First-principles data

MACE-MPA-0 (machine-learned potential) run on C2 Li1 Na3 O6 (Cm, no. 8) (remark: doubtful: the cell and its end members may not have kept one structure) finished: formation energy referenced to the C2/m phases of Na2CO3 and Li2CO3 = 20.09 meV/atom